Calculated properties

CaLaGaSi (Amm2) was studied in HSE, where its near-Fermi-level density of states (DOS, window half-width ≈ 0.4 eV) equals 0.360 states/eV per atom.

Within GGA-PBEsol, V3PdCu (I4mm) is found to have a bulk modulus K of 200 GPa.

Magnesium on the zinc site (MgZn) (4-fold site) in LaZn3In (C2/m) (1 out of 18) was studied in HSE, where its near-Fermi-level density of states (DOS, window half-width ≈ 0.4 eV) equals 0.378 states/eV per atom.

Within GGA-PBEsol, LiSn3BiTe5 (11-20) (R3m) (thickness t = 8.8 Å) is found to have an ionization energy of 4.55 eV.

Ge substituting for Sn in Sr2Pt4Ga3Sn (P-4m2) (1 in 4) was studied in r²SCAN, where its substitution energy E_sub equals -0.05 eV.

Within GGA-PBEsol, In substituting for Hf in MgSc2HfO6 (R3) (1 in 4) is found to have a computed widest band gap in the vicinity of the Fermi level of 4.550 eV and a computed occupied-unoccupied gap of 0.000 eV.

Within HSE, Ti2Rh (Cmcm) is found to have a near-Fermi-level density of states (DOS, window half-width ≈ 0.4 eV) of 0.585 states/eV per atom.

Br substituting for F in a sheet of CuF3 (1 in 24) was studied in HSE (remark: doubtful: two programs disagree under PBEsol), where its computed occupied-unoccupied gap equals 2.017 eV, its total spin magnetic moment of the cell equals 16 Bohr magnetons and its maximum spin magnetic moment on a single atom equals 1.283 Bohr magnetons.